At the r2SCAN+D3(BJ) level, SrCdAsI in R-3m, rhombohedral ((0001) biaxial strain, ε = +1%) shows an energy relative to the unstrained cell of 1.455 meV/atom and a mean in-plane stress, positive in tension of 0.715 GPa.
According to AM05, B4As3P in P-43m, cubic has a mean electron mass of 0.31 electron masses.
At the r2SCAN level, Al3InPAsSb2 in Cm shows a mean distance from In to its 4 nearest neighbours of 2.690 Å and a mean distance from Al to its 4 nearest neighbours of 2.561 Å.
At the mBEEF level, Hf3SnO8 in I-42m, tetragonal (+3.6% (001) biaxial strain, out-of-plane dimension fixed) shows an energy relative to the unstrained cell of 47.19 meV/atom and a mean in-plane stress, positive in tension of 18.40 GPa.
According to HSE06, Mg3CdSe4 in P-43m (remark: doubtful: it includes the strain energy of another functional's geometry) has an energy of mixing from MgSe and CdSe in the F-43m structure of 0.323 meV/atom.
At the HSE06 level, Ni5In in C2/m, monoclinic (remark: doubtful: the cell isn't fully relaxed) shows a calculated band gap of 0.00 eV.
At the MACE-MPA-0 (machine-learned potential) level, MgZn3S2Se2 in R3m, rhombohedral shows a lowest optical phonon at the zone centre (negative if imaginary) of 43.06 cm⁻¹.
According to LDA, Ga3In2P4Sb in Imm2, orthorhombic (using the Ga3In2As4Sb cell parameters) has a density of states within about 0.2 eV of the Fermi level of 0.046 states/eV per atom.
At the evGW0@r2SCAN level, BeZn4Se2Te3 in Cm, monoclinic shows a calculated smallest direct gap of 2.625 eV.
At the PBEsol level, TaWMo2N4 in P-3m1, trigonal shows a lowest optical phonon at the zone centre (negative if imaginary) of 87.54 cm⁻¹, a resistivity from phonons at 300 K (in the basal plane) of 11.01 μΩ cm, a resistivity from phonons at 300 K (along c) of 48.90 μΩ cm, an electron-phonon coupling constant λ of 0.628 and an electrons' mean free path at 300 K of 6.011 nm.
According to MS-B86bl, RuCoNiAl3 in P4mm (+2% biaxial strain in the (001) plane) has a volume of 12.6 Å³ per atom.
According to PET-OMat-S (machine-learned potential), BaLaPd2As2 in P-3m1, trigonal has an energy of formation of -1.12 eV per atom.